DFT results

Formula; Space group; Method; Result
Zr2NbC; Cmcm; HSEsol; lowest optical phonon at the zone centre (negative if imaginary) 82.98 cm⁻¹
SnAl2S; I-42d; PET-MAD-S 1.6 (machine-learned potential); "lowest optical phonon at the zone centre (negative if imaginary) 51.66 cm⁻¹; mean lattice thermal conductivity at 300 K 3.721 W/(m K); lattice thermal conductivity across the c axis at 300 K 3.998 W/(m K); lattice thermal conductivity along the c axis at 300 K 3.167 W/(m K); mean lattice thermal conductivity at 300 K with a single isotope of each element 3.786 W/(m K)"